Compound; System; Theory; Remark; Shortest Cu-Co distance [Å]; Shortest Cu-Si distance [Å]; Bader charge of the Cu solute [e]; Expansion normal to the boundary, relative to the clean one [Å]
Cu substituting for Si at the Σ5 (310)[001] symmetric tilt grain boundary in fluorite CoSi2; 1.12 at/nm² of solute; r²SCAN; a lower structure may exist; 2.37; 2.38; -0.28; 0.00